GGA-PBEsol predicts that AlAsCd3Ir3 (Pmm2) has a calculated VBM–CBM gap of 0.00 eV.